r²SCAN predicts that Hf2 In1 Mn1 (P4/mmm) has an enthalpy of formation of -0.14 eV per atom.
r2SCAN+rVV10 predicts that Rh2 S6 Si1 Zn1 (P$\bar{3}$1c) has an enthalpy of formation of -0.67 eV per atom.
Measurements on Tl5Te2Cl (I4/mcm) find a formation enthalpy of -377.1 kJ/mol (298 K, EMF). r2SCAN+rVV10 gives Tl5Te2Cl (I4/mcm) an enthalpy of formation of -0.55 eV per atom.
r2SCAN+U+rVV10 gives Co1 F4 Sn1 (P2$_1$/c) a volume per atom of 13.8 Å³ per atom.